Simulation summary

Compound  Symmetry  Theory  Lowest optical phonon at the zone centre (negative if imaginary) [cm⁻¹]
ordered Sc₂Sn₀.₅Si₀.₅S  I4̄m2, No. 119  DFT-r2SCAN  88.87